We ran r2SCAN + T-matrix and Boltzmann transport on substitutional Cu on the Si site in 3C-SiC (neutral charge state, spin moment 3 μ_B, defect density 1×10²⁰ cm⁻³) (remark: this method missed its lab check; leaves out scattering by the defect's spin or reorientation; may not be converged in the phonon mesh) and found that its k_L (T = 300 K, boundary scattering length 20 nm) is 29.6 W m⁻¹ K⁻¹, its k_L (T = 300 K, boundary scattering length 100 nm) is 64.3 W m⁻¹ K⁻¹ and its k_L (T = 300 K, boundary scattering length 1000 nm) is 109 W m⁻¹ K⁻¹.